Simulation summary

ordered Cs$_2$RbSb$_{0.5}$As$_{0.5}$ [P$\bar{6}$m2, No. 187] by r2SCAN+rVV10 => energy separation between the two highest valence bands 0.04 eV
Sr$_4$SbPO [I4mm, No. 107] by r2SCAN+rVV10 => energy separation between the two highest valence bands 0.00 eV